When Zr2Zn (I4/mcm) is calculated with r²SCAN, the net spin moment is 0.00 Bohr magnetons per atom.
We ran r²SCAN on trigonal Cu2Zn (P-3m1, no. 164) and found that its mass per unit volume is 8.77 g/cm^3, its E_compound − E_competing phases is 50 meV/atom, its cohesion energy is 3.12 eV atom⁻¹ and its density of states at the Fermi level is 0.26 per eV per atom.